{"formula": "Si3N4-on-silicon system with (111) substrate orientation", "case": "N atom (bonded to 2 Si at 1.63 to 1.64 Å with an angle of 144°; 2.7 Å into the amorphous Si3N4 from the interface) in a stack", "xc": "DFT-HSE06", "remark": "one small model of the interface", "q_N (IAO, ground state) [e]": -1.18}
{"formula": "Al0.25Ga0.75N/Si3N4 heterostructure formed on the polar surfaces of Al0.25Ga0.75N", "case": "N atom (bonded to 1 Si at 1.90 Å and 3 Ga at 1.97 to 2.12 Å; 5.1 Å from the defect's centre; 0.6 Å into the Al0.25Ga0.75N from the interface at the N face (000-1) of Al0.25Ga0.75N) at an N vacancy (charge +1; 1.4 Å into the amorphous Si3N4 from the interface at the N face (000-1) of Al0.25Ga0.75N) in a stack", "xc": "DFT-HSE06", "remark": "one small model of the interface; atoms move off their sites", "q_N (IAO, ground state) [e]": -0.89}